Simulation summary

1. the gas-phase reaction CrBr3 → CrBr2 + Br: CCSD(T)//PBE0-D3(BJ) (remark: the program warned about an electronic state) bond-breaking enthalpy at 298 K 186.9 kJ/mol
2. gas-phase reaction LaMeCl2 → LaCl2 + Me: r²SCAN-D4//PBE0-D3(BJ) (remark: not checked against measurements) bond-breaking enthalpy at 298 K 256.7 kJ/mol